Computed values

near-interface H interstitial at Al2O3 on GaN(0001), 3.7 Å into amorphous Al2O3 from interface 1, Ga face (0001) of GaN against Al2O3, bonded to 1 O at charge +1 and to 2 Al at charge -1 by hybrid DFT (HSE06) (remark: one site in one model; a metastable level; this method missed its lab check; includes rebonding) → optical (vertical) defect level for charge 0 → -1, referenced to the valence band edge of GaN 3.59 eV, energy gained by relaxing the defect in charge state -1 from the geometry of charge state 0 2.62 eV, mass-weighted atomic displacement on charge capture or emission, ΔQ (0/-1) 7.0 amu^½ Å